Simulation summary

Calculations on Ag on Cd's site in zinc-blende CdTe in F-43m (charge -1, atom: Cd with 4 Te at 2.80 to 2.85 Å, 4.6 Å from the defect) with PBEsol ΔSCF on r2SCAN geometries (remark: such values missed their lab check, which had only other elements) yield a Cd 3d binding energy shift with respect to the pristine bulk of -0.29 eV.